DFT results

| crystal | system | method | remark | indium 3d core-level binding energy minus its mean value in the film without defects [eV] |
|---|---|---|---|---|
| In-Zn-O in the amorphous phase (In:Zn at. ratio 1:3) | In atom (with a share of the trapped electrons; neighbours O at 2.19, 2.27, 2.28 and 2.29 Å; nearest metal Zn at 2.55 Å; 2.57 Å from the defect) at interstitial H (charge -1; as a hydroxyl; nearest metals In at 2.6 Å, Zn at 2.7 Å, In at 2.7 Å, Zn at 2.9 Å and Zn at 2.9 Å) | LAK ΔSCF on r2SCAN geometries | not checked against measurements; a learned potential made the glass; it may ionize in a larger cell; metals trap two of the electrons, and in HSE06 such forms are almost never as stable as charge +1; includes a lasting rearrangement of the glass; without the cell's charged background, about 0.2 eV higher per unit of positive charge | -0.35 |